DFT results

## interstitial H atom near the interface of In₀.₅Ga₀.₅As strained in-plane to InP(001), 8.9 Å into In₀.₅Ga₀.₅As from interface 1, bonded to 1 As in charge state +1 and to 1 Ga in charge state -1
HSE results
remark: one site in one model; one charge is only metastable; this method missed its lab check
trap energy E_T − E_v in In₀.₅Ga₀.₅As band-edge reference, vertical transition 0 → +1: 0.73 eV
structural relaxation energy after vertical charging, q = 0 to q = +1: 0.36 eV
mass-weighted structural difference between the equilibrium geometries in charge states +1 and 0: 3.1 amu^½ Å